crystal	symmetry	case	theory	remark	result
orthorhombic PtCu₃Al	Imm2	-	SevenNet-l3i5 (machine-learned potential)	-	mean atomic volume 13.1 A^3/atom
orthorhombic Mn₄FeNi₃	Pmmm	+1% [010] uniaxial strain	DFT-PBEsol	-	density of states within about 0.2 eV of the Fermi energy 0.936 states/eV per atom; degree of spin polarisation around E_F 3.89 %; max. atomic spin moment m_s 3.405 Bohr magnetons; strain-induced change in total energy 0.622 meV per atom; uniaxial stress (tension positive) 1.780 GPa
Hf3TiO8	Pmmm	at 3 GPa	DFT (r2SCAN)	-	mean atomic volume 10.2 A^3/atom
orthorhombic Ti₃CrCN	Amm2	-	DFT (r2SCAN)	doubtful: it includes the strain energy of another functional's geometry	enthalpy of formation -0.91 eV/atom